| Crystal | Space group | System | Theory | Remark | Electron affinity [eV] |
|---|---|---|---|---|---|
| trigonal Al1 P1 S1 Si1 | P3m1 | atomically thin sheet, 3-layer slab | PBEsol+D3(BJ) | doubtful | 5.84 |
| cubic As1 Ir1 Te1 | P213 | (001) facet, 15.4 Å thick layer | r2SCAN+rVV10 | - | 4.62 |
| trigonal phosphorus (P) | P-3m1 | atomically thin sheet, 3-layer slab | rev-vdW-DF2 | - | 4.79 |
| MgAgCl3 | R-3 | (11-20) surface, 9.7 Å film | SOGGA | - | 4.09 |